DFT results

MgZr$_{3}$ (I4/mmm), ε$_{biax}$ = -1.5% in the (001) plane; DFT-HSE06; average Fermi velocity: 2.876 10⁵ m/s; E(ε) − E(0): 5.319 meV atom⁻¹; mean biaxial stress (tension positive): -2.507 GPa
In$_{8}$N$_{5}$P$_{3}$ (P3m1); LAK; calculated bandgap energy: 0.00 eV